{"compound": "P21/c ZrO2 co-doped with 6.25% La and 3.12% Ti on the cation sublattice, charge-compensated by vacancies on 1.56% of O sites", "system": "stress-free, Zr29La2TiO63 SQS supercell, one configuration", "method": "PBEsol", "⟨ε^S⟩, static relative permittivity": 21.7, "smallest principal component of the clamped static dielectric tensor": 18.4, "intermediate principal static dielectric constant at constant strain": 22.2, "largest principal static dielectric constant at fixed strain": 24.3}
{"compound": "cyclic adsorbate cyclo[CH2CH2CH2CHCH] on a Ni(111) slab", "method": "detailed balance with unit sticking on rev-vdW-DF2", "remark": "this method missed its lab check on binding energies", "log10(k_des/s⁻¹) at 200 °C": 5.5, "log10(k_des/s⁻¹) at 300 °C": 7.6, "log10(k_des/s⁻¹) at 400 °C": 9.0}
{"compound": "hexafluorobutadiene adsorbed on β-Si3N4(0001) with 6.0 F and 6.0 NH per nm²", "system": "molecular adsorption, coverage 0.67 nm⁻²", "method": "r2SCAN+rVV10", "adsorbate net charge from Bader analysis [e]": 0.00, "adsorbate-induced shift of the vacuum level [eV]": -0.14}
{"compound": "Si(100)(2×1) with 0.5 ML NH2 and 0.5 ML H paired on each dimer, with NH2 confined to one side of the row", "system": "Cl atom (bonded to Si; one of 2 alike) of intact adsorbed SiHCl3, surface coverage 0.85 nm⁻²", "method": "PBEsol ΔSCF on r2SCAN+rVV10 geometries", "remark": "not checked against measurements", "Cl 2p3/2 core-level shift (CLS) from the line of Cl bound to Si in gas-phase SiHCl3 [eV]": -2.82}
{"compound": "a-InGaZnO4 obtained at a quenching rate of 270 K ps⁻¹", "system": "O atom (bonded to 1 In, 1 Ga and 2 Zn; 3.86 Å from the defect) at interstitial H (charge -1; as H on metal; nearest metals Zn at 1.6 Å, In at 1.8 Å, Ga at 2.5 Å, Zn at 3.0 Å and In at 3.2 Å)", "method": "LAK on r2SCAN geometries", "remark": "such values missed their lab check; a learned potential made the glass; usually not the lowest form at this charge", "¹⁷O C_Q [MHz]": -2.07}
{"compound": "SiI2(CH3)2* on Mo(110)", "method": "RPBE//rev-vdW-DF2", "remark": "the same calculation in rev-vdW-DF2 missed its lab check; some starts fell apart, so it may be short-lived", "adsorption energy E_ads (negative = bound) [eV]": -0.21, "formation energy with CH4(g), SiH4(g), HI(g) and H2(g) as reference species [eV]": -0.97}
{"compound": "amorphous HfO2 with 6.7 F/nm²", "system": "reaction Hf(NMe2)4* → Hf vacancy + Hf(NMe2)4(g) at a top Hf atom (originally bonded to 5 F and 1 O), 1.19 nm² supercell", "method": "ωB97M-V//r2SCAN+rVV10", "remark": "not checked against measurements; a state may be metastable; one patch of a glass that a learned potential made; the surface is metastable, as it has a lower form", "energy required for desorption of the etch product [eV]": 4.07}
{"compound": "bare tetragonal W2N(001), of the β-Mo2N type", "system": "surface W atom (bonded to 2 N; 0.4 Å below the surface's top heavy atom; one of 8 alike)", "method": "PBEsol ΔSCF on r2SCAN+rVV10 geometries", "remark": "its lab check passed, but had no case like this; the surface is metastable, as it has a lower form", "ΔEB(W 4f7/2) relative to the substrate line [eV]": -0.27}
{"compound": "solute H at the coherent Ir(111)/Ru(0001) heterointerface", "system": "A = 0.77 nm² per solute, coincidence lattice of 1:1 surface meshes, azimuthal rotation 0°, Ru strained by 0.5% and 0.5%", "method": "r2SCAN", "remark": "not checked against measurements; an idealized interface, with no sites tried inside the Ru; the conductor would break within itself first", "free-surface segregation energy from an interstitial site in bulk Ir (negative if bound) (solute on the Ru fracture surface) [eV]": -1.74}
{"compound": "a-Al2O3 with an OH site density of 7.2 sites/nm²", "system": "reaction [C4H12NSi]* + Mo(cht)(CO)3 → [C4H12NSi]Mo(cht)(CO)2* + CO (Mo(cht)(CO)3 = tricarbonyl(cycloheptatriene)molybdenum) at a full inhibitor layer of bis(dimethylamino)dimethylsilane (bound by SiMe2(NMe2)2 + H* → SiC4H12N* + C2H7N; 1.8 per nm²), less one molecule per cell,, surface cell area 1.11 nm²", "method": "optB88-vdW//r2SCAN+rVV10", "remark": "not checked against measurements; from a constrained structure, not a true saddle; one patch of a glass that a learned potential made; the constraint may raise the top; the slab has a lower form", "transition-state level, with the zero of energy at the separated reactants [eV]": 0.58, "energy barrier with respect to the adsorbed state [eV]": 1.86}
{"compound": "H-covered InP(001)-2×2", "system": "neutral As atom on P's site, one H on each dimer, 1.39 nm² cell", "method": "ωB97M-V//r2SCAN+rVV10", "remark": "r2SCAN+rVV10 missed its lab check", "segregation energy from the ninth atomic layer to the top atomic layer (a covered site) (negative if favourable) [eV]": 0.21, "segregation energy from the ninth atomic layer to the top atomic layer (a threefold site next to one anion) (negative if favourable) [eV]": -0.18, "segregation energy from the ninth atomic layer to the third atomic layer (negative if favourable) [eV]": -0.15, "segregation energy from the ninth atomic layer to the fifth atomic layer (negative if favourable) [eV]": -0.01, "segregation energy from the ninth atomic layer to the seventh atomic layer (negative if favourable) [eV]": -0.04}
{"compound": "CF adsorbate on a clean NiSi(010) substrate, space group Pnma (No. 62, standard setting), b shortest", "system": "molecular adsorption, coverage 0.89 nm⁻²", "method": "vdW-DF2", "remark": "the thin slab distorts; the surface is metastable, as it has a lower form; a bond of the surface opens", "length of the shortest adsorbate-to-surface C-Si bond [Å]": 1.88}
{"compound": "gas-phase electron-impact dissociative ionization NbF2Cl2 + e⁻ → F⁺ + NbFCl2 + 2e⁻", "method": "ωB97M-V//ωB97X-D3(BJ)", "remark": "not checked against measurements", "thermochemical threshold at 0 K [eV]": 22.96}
{"compound": "hydroxylated (101) surface of α-cristobalite SiO2, 4.9 OH nm⁻², all single silanols", "system": "reaction O-H* + RuCpEt(CO)2 → O-Ru(C5H5)(CO)2* + C2H6 (first ligand exchange), 1.63 nm² supercell", "method": "r2SCAN+rVV10", "ΔZPE‡ (transition state minus adsorbed state) [eV]": -0.14, "ZPE contribution to the saddle-point energy relative to the separated reactants [eV]": -0.14, "zero-point vibrational energy (ZPVE) correction to the adsorption energy of the reactant before it reacts [eV]": 0.00, "difference in zero-point energy between the separated products and the separated reactants (products minus reactants) [eV]": -0.04}
{"compound": "H2 adsorbed on Ir(211)", "method": "rev-vdW-DF2", "remark": "this method missed its lab check; some starts fell apart, so it may be short-lived", "adsorption energy E_ads (negative = bound) [eV]": -0.06}
{"compound": "an isolated pair of neutral Li and F atoms", "system": "lowest electronic state found, relative to the separate atoms", "method": "scalar-relativistic r2SCAN", "remark": "not checked against measurements", "interaction energy ΔE_int at 0.6 Å [eV]": 52.95, "interaction energy ΔE_int at 0.7 Å [eV]": 32.84, "interaction energy ΔE_int at 0.8 Å [eV]": 18.19, "interaction energy ΔE_int at 0.9 Å [eV]": 8.383, "interaction energy ΔE_int at 1 Å [eV]": 2.208, "interaction energy ΔE_int at 1.1 Å [eV]": -1.527}
{"compound": "wurtzite beryllium monoxide", "space_group": "P6_3mc, No. 186", "system": "v_Be-B_Be associate, charge +1, C1 symmetry, local vibrational mode: the only one, mainly a stretch of O-B", "method": "PBEsol at r2SCAN's lattice", "remark": "its lab check passed, but had no case like this; may lie within the host's longitudinal optical band", "harmonic vibrational frequency [1/cm]": 1097}
{"compound": "HNMe2 adsorbed on hydroxylated wurtzite ZnO(0001), with 5.6 bridging OH per nm²", "system": "molecular adsorption, coverage 0.92 nm⁻²", "method": "RPBE-D3//r2SCAN+rVV10", "remark": "not checked against measurements; the slab has an unscreened polarization field; a bond of the surface opens", "adsorption energy (negative if bound) [eV]": -1.17}
{"compound": "the reaction CCN* → C2* + N* on Rh(111)", "method": "rev-vdW-DF2", "remark": "not checked against measurements", "surface reaction energy ΔE, each adsorbate in its own cell [eV]": 0.17}
{"compound": "Cl6NSc4", "space_group": "Pbam, No. 55", "system": "r2SCAN-relaxed structure, c < a < b", "method": "r2SCAN + Boltzmann transport with a constant mean free path", "remark": "this method missed its lab check; so anisotropic that a polycrystal's value can lie far from the mean; numerically unsure, as it hardly conducts in one direction", "1/(e·abs(mean RH)) at 295 K [×10²² cm⁻³]": 0.315}
{"compound": "Ta(HI)NI3* → TaNI3* + HI* on the N-terminated ε-TaN(10-11) surface", "method": "harmonic transition-state theory on optB88-vdW//rev-vdW-DF2", "remark": "the same calculation in rev-vdW-DF2 missed its lab check on barriers; the path may rise further; only an estimate, as no saddle converged", "log10 kf(200 °C) in s⁻¹": 12.2, "log10 kf(300 °C) in s⁻¹": 12.2, "log10 kf(400 °C) in s⁻¹": 12.2, "log10 of the reverse reaction rate per site in s⁻¹ at unit coverages and 300 °C": -3.2}
{"compound": "bare Ru(0001)", "system": "band of the up-and-down vibration of H bonded to three Ru (one mode per cell) at the reacting site before the step F* + H* → HF (earlier: HF dissociates at a bond to H), 1.0 nm² cell", "method": "r2SCAN+rVV10", "remark": "such values missed their lab check in r2SCAN+rVV10", "harmonic frequency [1/cm]": 1124, "harmonic wavenumber ν̃ of the deuterated analogue (D instead of H) [1/cm]": 795}
{"compound": "clean AlN(10-10)", "system": "reaction NH3(g) → NH2* + H* (dissociative adsorption; NH2 goes to the Al atom and H to the N atom) at two bonded surface atoms (bare Al and bare N), 1.23 nm² cell", "method": "rev-vdW-DF2//r2SCAN+rVV10", "remark": "not checked against measurements", "precursor-state adsorption energy before reaction (negative = bound) [eV]": -1.82, "reaction energy ΔE, separated reactants → product [eV]": -2.33}
{"compound": "O₂Si≡Si• centre near the SiO2/Si(110) interface", "system": "1.4 Å into the amorphous SiO2 from interface 1, total charge 0, reaction: Si-H + H′2 → Si-H′ + HH′", "method": "r2SCAN+rVV10", "remark": "one path at one site in one model; the same calculation in HSE06 missed its lab check", "activation barrier in the forward direction [eV]": 1.93, "reverse barrier [eV]": 2.37, "energy change of the reaction (products minus reactants) [eV]": -0.44}
{"compound": "atomic O on the Si-terminated CoSi2(111) surface", "system": "2.0 O atoms/nm², most stable site", "method": "rev-vdW-DF2", "remark": "this method missed its lab check on pure metals; the thin clean slab is slightly more stable with its upper planes slid", "ΔE_O = E(O*) − E(*) − [E(H2O, gas) − E(H2, gas)] [eV]": -0.14}
{"compound": "Pbcn-HfO2 containing 3.12 at.% Sc (cation basis) and 1.56 at.% F (anion basis)", "system": "stress-free, Hf31ScO63F SQS supercell, one configuration", "method": "r2SCAN", "remark": "not checked against measurements", "relative energy with respect to the ferroelectric Pca2_1 phase [meV per formula unit]": 25.0}
{"compound": "gas-phase DEA reaction MoSF4 + e⁻ → MoF4⁻ + S", "method": "CCSD(T)//ωB97X-D3(BJ)", "remark": "not checked against measurements; a large triples correction", "thermochemical threshold at 0 K [eV]": 1.33}
{"compound": "ligand redistribution MoCl4(g) + AlH(CH3)2(g) → MoHCl3(g) + Al(CH3)2Cl(g)", "method": "ωB97X-D3(BJ)", "reaction entropy change ΔS at 298 K and a pressure of 1 bar [J/(mol K)]": 12.8, "ΔZPE_rxn [kJ/mol]": 2.5}
{"compound": "a shorted capacitor of polar (Pca21) Hf0.5Zr0.5O2 (111) between Ru(0001) electrodes", "system": "8 cation planes thick, ordered alloy, hcp Ru strained to fit the film, abrupt single-domain model, polarization counted from cubic fluorite", "method": "PBEsol with a finer k-mesh on r2SCAN+rVV10 geometries", "remark": "the same calculation in r2SCAN+rVV10 missed its lab check; includes any change in the interface's bonding", "change in the interfacial barrier EC − EF on ferroelectric switching (P away from minus toward the electrode) [eV]": -0.19}
{"compound": "initially clean RuAl(110) after adsorption of 4.0 Cl atoms per nm²", "system": "1.00 nm² supercell", "method": "r2SCAN+rVV10", "remark": "r2SCAN+rVV10's magnetism here may be an artefact", "pre-modification mean Bader charge of surface Al that becomes bonded to 1 added Cl [e]": 1.72, "average Bader charge on surface Al atoms with 1 added Cl, after surface modification [e]": 2.00, "mean d(Al–Ru) of intact back bonds, pre-modification, surface Al receiving 1 added Cl [Å]": 2.574, "mean bond distance from surface Al carrying 1 added Cl to its back-bonded Ru neighbors, intact bonds, after modification [Å]": 2.596}
{"compound": "Y3AlC", "space_group": "Pm-3m", "system": "r2SCAN structure", "method": "LAK", "remark": "its Fermi surface is small, so slight doping could change this greatly", "⟨vF⟩ [×10⁵ m/s]": 3.15}
{"compound": "gas-phase protolysis TiCpCl3 + HCOOH → Ti(HCOO)CpCl2 + HCl", "method": "ωB97X-D3(BJ)", "new Ti–O bond length in the first product [Å]": 1.83, "Mayer bond index for the Ti-O bond formed in the first product": 0.88, "Ti Hirshfeld charge (first product) [e]": 0.42, "length of the new hydrogen–chlorine bond in the second reaction product [Å]": 1.28, "BO_Mayer(H–Cl) of the new bond in product 2": 0.99}